When orthorhombic Be5SiC2N2 (Pmmn) is calculated with r²SCAN, the density is 2.70 g/cm³, the energy above competing phases is 198 meV/atom and the cohesive energy is 5.40 eV/atom.

When orthorhombic Li3Nb3Mo4B20 (Imm2) is calculated with r²SCAN, the bulk modulus is 265 GPa.